Computed values

[r²SCAN+rVV10] rock salt GaN with Zn on 8.33% of the cation sites and Ti on 8.33% of the cation sites, stress-free, one quasi-random Ga40Zn4Ti4N48 cell: effective coordination number of Ga = 6.0, mean bond length of Ga = 2.105 Å, effective coordination number of Ti = 5.7, mean bond length of Ti = 2.075 Å, effective coordination number of Zn = 6.0, mean bond length of Zn = 2.183 Å
[r²SCAN+rVV10] Al-substituted Ga0.75Sc0.25N in the layered hexagonal phase, kept flat, with Al at 16.7% cation-site occupancy, fully relaxed Ga28Sc12Al8N48 supercell, one special quasi-random structure: effective coordination number of Ga = 4.1, mean bond length of Ga = 1.992 Å, effective coordination number of Al = 4.3, mean bond length of Al = 1.959 Å, effective coordination number of Sc = 4.7, mean bond length of Sc = 2.119 Å
[r²SCAN+rVV10] GaN in the NaCl (B1) structure containing 33.3% ytterbium on the metal sites, fully relaxed Ga32Yb16N48 supercell, one special quasi-random structure: effective coordination number of Ga = 4.5, mean bond length of Ga = 2.065 Å, effective coordination number of Yb = 5.7, mean bond length of Yb = 2.314 Å, effective coordination number of N = 4.6, mean bond length of N = 2.130 Å
[r²SCAN+rVV10] wurtzite GaN with Gd on 8.33% of the cation sites, (0001) film at -2% biaxial strain, one quasi-random Ga44Gd4N48 cell: effective coordination number of Ga = 4.0, mean bond length of Ga = 1.935 Å, effective coordination number of Gd = 4.0, mean bond length of Gd = 2.208 Å, effective coordination number of N = 3.8, mean bond length of N = 1.943 Å